Computed values

compound; symmetry; method; remark; E_form [eV per atom]
Al3InTe4; Pm-3m; HSE06; -; -0.24
tetragonal NaGaGeSe4; I-4; HSE06; -; -0.71
orthorhombic Zn7S6Te; Imm2; PBEsol; -; -0.74
ScCuOSe; P4/nmm; PBEsol; -; -1.89
monoclinic Mg2SnGeO6; C2/m; r²SCAN; -; -2.17
HfIn2; P4/mmm; r²SCAN; -; -0.17
monoclinic NaCdClBr2; P2_1/m; PBEsol; -; -1.31
tetragonal Ga7NSb6; I-4m2; r2SCAN+SOC; doubtful: it includes the strain energy of another functional's geometry; -0.06